Within harmonic transition-state theory on RPBE//rev-vdW-DF2, CF$_{4}$* dissociation to CF$_{3}$* + F* at the (0001) surface of ruthenium is found to have a base-10 logarithm of the forward reaction rate constant in s⁻¹ at 200 °C of -4.7, a base-10 logarithm of the forward reaction rate constant in s⁻¹ at 300 °C of -1.5, a base-10 logarithm of the forward reaction rate constant in s⁻¹ at 400 °C of 0.8, a lg(k$_{rev}$/s⁻¹) at 300 °C, site-normalised, unit coverages of -2.0 and a log10 of the reaction probability per incident gas molecule at 300 °C of -17.1.
Within harmonic transition-state theory on rev-vdW-DF2, the surface reaction CH$_{2}$C(ads) + O(ads) → CHC(ads) + OH(ads) on Mo(321) (remark: this method missed its lab check on barriers) is found to have a lg(k$_{f}$/s⁻¹) at 200 °C, site-normalised, unit coverages of 1.1, a lg(k$_{f}$/s⁻¹) at 300 °C, site-normalised, unit coverages of 3.3, a lg(k$_{f}$/s⁻¹) at 400 °C, site-normalised, unit coverages of 4.8 and a lg(k$_{rev}$/s⁻¹) at 300 °C, site-normalised, unit coverages of 3.4.